Simulation summary

HfSe10Zr4 (#87)
functional: PBEsol
V/N: 22.9 Å^3/atom

CoFeNi2 (#47)
functional: SevenNet-l3i5 (machine-learned potential)
V/N: 11.0 Å^3/atom

Hf3NbS8 (P2/m), +1.5% uniaxial strain along [010]
functional: PBE+D3(BJ)
V/N: 20.8 Å^3/atom

NiAs-type aluminum phosphide, +1% biaxial strain in the (0001) plane
functional: LDA
V/N: 15.8 Å^3/atom

Ni4PdSi10 (#71)
functional: PET-OMat-S (machine-learned potential)
V/N: 13.9 Å^3/atom

GeHfO8Si2 (#119)
functional: SevenNet-0+D3(BJ) (machine-learned potential)
V/N: 10.2 Å^3/atom

Co2Mn (#164), +2% uniaxial strain along [1-100]
functional: PBEsol
V/N: 10.2 Å^3/atom

PtS6Se2Sn3 (#8), at 2 GPa
functional: PET-MAD-S 1.6+D3(BJ) (machine-learned potential)
V/N: 21.4 Å^3/atom